{"formula": "KHSiO3", "sg": "Cmce", "xc": "r²SCAN", "electrons per atom (filled shells, K 3p)": 6.0, "band centre from the valence band top (filled shells, K 3p) [eV]": -11.10, "electrons per atom (filled shells, H 1s)": 0.4, "band centre from the valence band top (filled shells, H 1s) [eV]": -6.34, "electrons per atom (filled shells, Si 3p)": 0.9, "band centre from the valence band top (filled shells, Si 3p) [eV]": -4.17}
{"formula": "NdAuSn", "sg": "P63/mmc", "xc": "r²SCAN", "wavelength (dip in reflectance) [nm]": 440, "reflectance (dip in reflectance) [%]": 37}
{"formula": "Tl8HgS4", "sg": "R-3m", "xc": "r2SCAN+rVV10", "interband ε2 (3 eV)": 13, "interband ε2 (5 eV)": 6.0}
{"formula": "K3AgCu2Cl8", "sg": "P-3m1", "xc": "HSE06", "sizes of the largest moments within atomic spheres (Cu) [μB]": 0.44}
{"formula": "Ti3Sn2V(PO4)6", "sg": "R3", "xc": "r2SCAN+U", "formation energy [eV per atom]": -2.62}
{"formula": "C8H5BrN4", "sg": "P21/c", "xc": "r2SCAN+rVV10", "energy above hull [meV/atom]": 327, "cohesive energy [eV/atom]": 5.13, "density [g/cm³]": 2.01}
{"formula": "Zr2Pd2Cu2InGa", "sg": "P-4m2", "xc": "r²SCAN", "colour CIELAB (L*)": 71, "colour CIELAB (a*)": 6, "colour CIELAB (b*)": 0.00, "colour CIELAB (C*)": 6}
{"formula": "Fe3Ir", "sg": "R-3m", "xc": "r²SCAN", "interband ε2 (3 eV)": 17, "interband ε2 (5 eV)": 7.0}